Within r2SCAN+rVV10, the reaction Nb-O + CH3OH → Nb-OCH3 + H-O of one molecule with one Nb-O bond in amorphous Nb2O5 (at one 2.05 Å bond picked as typical, with the attacked Nb bonded to 7 O, and the leaving O to 2 Nb at an angle of 110° to the bond, in the product) (remark: a learned potential made the glass; other bonds change too; the attacked bond doesn't fully break) is found to have a QTAIM charge of the attacked Nb center of 2.86 e, a leaving O Bader charge of -1.25 e, a Bader effective charge of the O atom originating from the molecule of -1.14 e and a Bader charge of the transferred hydrogen of 0.68 e.